Simulation summary

C occupying one Si site near the interface between (11-20)-oriented 4H-SiC and its SiO2 overlayer, depth 0.9 Å on the 4H-SiC side of interface 1, 3C+1O coordination | HSE06 (remark: one site in one model; this method missed its lab check) | isotropic C-13 HFC of the atom with the most spin, q = +1 75.3 MHz